{"formula": "ZrI2Cl", "sg": "Ama2, #40", "xc": "HSE06+D3(BJ)", "near-Fermi-level density of states (DOS, window half-width ≈ 0.4 eV) [states/eV per atom]": 0.175}
{"formula": "Na2TlSbI6", "sg": "R3", "case": "neutral I vacancy (site 2 of 2), 30-atom cell, from the pure elements", "xc": "AM05", "remark": "doubtful: it includes the strain energy of another functional's geometry", "E_f [eV]": 1.8}
{"formula": "YPt2Cu2", "sg": "I4/mmm, #139", "case": "neutral vacant platinum site (Va_Pt), 25 atoms per supercell", "xc": "DFT-PBEsol", "near-Fermi-level density of states (DOS, window half-width ≈ 0.4 eV) [states/eV per atom]": 0.357}
{"formula": "FrKCl2", "sg": "R-3m", "case": "Ba substituting for K, 1 in 7", "xc": "DFT-PBEsol", "remark": "doubtful: the moment doesn't fit the electron count, so bands are partly filled on this k-mesh", "net spin magnetisation per cell [Bohr magnetons]": 0.750, "maximum local spin moment [Bohr magnetons]": 0.077}
{"formula": "Y3GaO", "sg": "Cmcm, #63", "xc": "MACE-MPA-0 (machine-learned potential)", "shear modulus (VRH average) [GPa]": 42.77, "isotropic Young's modulus in the Voigt–Reuss–Hill (VRH) scheme [GPa]": 107.0, "νH": 0.251, "aggregate compressional wave velocity VP [km s⁻¹]": 4.828, "polycrystalline transverse sound velocity [km s⁻¹]": 2.783, "Debye temperature from elastic wave velocities [K]": 332.4}
{"formula": "Mg4Pt3", "sg": "R-3m, #166", "xc": "DFT (r2SCAN)", "near-Fermi-level density of states (DOS, window half-width ≈ 0.2 eV) [states/eV per atom]": 0.302}
{"formula": "BaTlAs", "sg": "P3m1", "case": "(11-20) surface, 6.9 Å film", "xc": "hybrid DFT (HSE06)", "remark": "doubtful: it includes the strain energy of another functional's geometry", "γ_surf [J/m2]": 0.4}
{"formula": "Sc2AuAg3", "sg": "P4mm", "xc": "DFT (r2SCAN)", "unit-cell parameter a [Å]": 3.537, "length of lattice vector c [Å]": 8.865}
{"formula": "(11-20)-oriented CaAg2Se2 surface", "sg": "P-3m1, #164", "case": "4.3 Å thin film", "xc": "DFT (LDA)", "CBM depth below vacuum [eV]": 4.0}
{"formula": "HgCu2SbS4", "sg": "Fmm2", "xc": "DFT (LDA)", "calculated band gap Eg [eV]": 0.0}
{"formula": "NiAs-type titanium(II) selenide", "case": "gallium dopant on a titanium site (Ga_Ti), site fraction 1/18", "xc": "PET-OMAD-S (machine-learned potential)", "energy of substitution [eV]": 2.6}
{"formula": "Ti2Te2P", "sg": "R-3m", "case": "sheet, 2 layers", "xc": "rev-vdW-DF2", "near-Fermi-level density of states (DOS, window half-width ≈ 0.2 eV) [states/eV per atom]": 0.473}
{"formula": "Hf2Sn2S7Se", "sg": "Pm, #6", "case": "neutral selenium-on-tin antisite defect (Se_Sn) (next to 6 S), 24 atoms per supercell", "xc": "DFT-PBEsol", "calculated energy gap between occupied and unoccupied states [eV]": 0.096}
{"formula": "HfZrBi", "sg": "I4mm, #107", "xc": "r2SCAN+SOC", "near-Fermi-level density of states (DOS, window half-width ≈ 0.2 eV) [states/eV per atom]": 0.882, "Fermi velocity averaged over the Fermi surface [10⁵ m/s]": 2.724}
{"formula": "(001)-oriented AuHf surface", "sg": "P4/nmm, #129", "case": "18.8 Å thin film", "xc": "DFT (LDA)", "WF [eV]": 3.6}
{"formula": "Ba2TiSnO6", "sg": "Pmm2", "case": "S substituting for O (site 1 of 5), 1 in 24", "xc": "MS-PBEl", "remark": "doubtful: it includes the strain energy of another functional's geometry", "energy of substitution [eV]": 3.6}
{"formula": "(100)-oriented In5P2AsSb2 surface", "sg": "Imm2, #44", "case": "8.7 Å thin film", "xc": "DFT (r2SCAN)", "CBM depth below vacuum [eV]": 3.8}
{"formula": "(11-20)-oriented RbAlSbH surface", "sg": "R3m, #160", "case": "13.1 Å thin film", "xc": "hybrid DFT (HSE06)", "γ_surf [J/m2]": 0.4}
{"formula": "(10-10)-oriented DyAgPb surface", "sg": "P63mc, #186", "case": "4.1 Å thin film", "xc": "DFT-PBEsol", "mean nearest-neighbor separation [Å]": 2.920, "extent of the slab's atomic coordinates along the surface normal [Å]": 2.849, "minimum distance between any two atoms [Å]": 2.790}
{"formula": "silicon dioxide (SiO2)", "sg": "Ama2, #40", "case": "phosphorus dopant on an oxygen site (P_O) (site 3 of 3), site fraction 1/24", "xc": "DFT-PBEsol", "net spin magnetisation per cell [Bohr magnetons]": 1, "maximum local spin moment [Bohr magnetons]": 0.432}
{"formula": "(001)-oriented TaRh2 surface", "sg": "Cmcm, #63", "case": "7.8 Å thin film", "xc": "r2SCAN+SOC", "remark": "doubtful: it includes the strain energy of another functional's geometry", "γ_surf [J/m2]": 2.7}
{"formula": "Sr4Ag3AuBi4", "sg": "P-43m, #215", "xc": "DFT-PBEsol", "formation energy from the elements [eV atom⁻¹]": -0.6}
{"formula": "TiCoNi4Al4", "sg": "P1, #1", "case": "neutral vacant nickel site (Va_Ni) (next to 6 Al and 2 Ti), 30 atoms per supercell", "xc": "DFT (LDA)", "near-Fermi-level density of states (DOS, window half-width ≈ 0.4 eV) [states/eV per atom]": 0.578}
{"formula": "HfTaCN", "sg": "P3m1", "case": "(11-20) surface, 7.7 Å film", "xc": "DFT-PBEsol", "WF [eV]": 4.0}
{"formula": "MgTiIrRh", "sg": "F-43m, #216", "case": "neutral titanium-on-iridium antisite defect (Ti_Ir), 32-atom supercell, elemental reference states", "xc": "DFT-PBEsol", "E_f [eV]": 2.7}
{"formula": "(11-20)-oriented PbSnPo2 surface", "sg": "R-3m, #166", "case": "9.2 Å thin film", "xc": "hybrid DFT (HSE06)", "calculated band gap Eg [eV]": 0.8}
{"formula": "(11-20)-oriented Mn4AuC2As surface", "sg": "P-6m2, #187", "case": "7.4 Å thin film", "xc": "HSE12s", "total magnetic moment per atom [μB/atom]": 1.9}
{"formula": "Sr3Si5", "sg": "P31m, #157", "case": "neutral helium in an interstitial position (He_i), 24-atom supercell, elemental reference states", "xc": "hybrid DFT (HSE06)", "remark": "doubtful: it includes the strain energy of another functional's geometry", "E_f [eV]": 0.4}
{"formula": "ZrTiNb2N4", "sg": "P3m1", "case": "(11-20) surface, 6.0 Å film", "xc": "DFT (r2SCAN)", "γ_surf [J/m2]": 2.6}
{"formula": "TiW", "sg": "R3, #146", "case": "vanadium dopant on a titanium site (12-fold site), site fraction 1/16", "xc": "hybrid DFT (HSE06)", "near-Fermi-level density of states (DOS, window half-width ≈ 0.4 eV) [states/eV per atom]": 0.625}
{"formula": "CsRb2Cr3Se6", "sg": "Cm, #8", "xc": "r2SCANh", "total magnetic moment per atom [μB/atom]": 0.8}
{"formula": "H8N2ClF", "sg": "F-43m, #216", "xc": "rVV10", "mean atomic volume [Å^3/atom]": 8}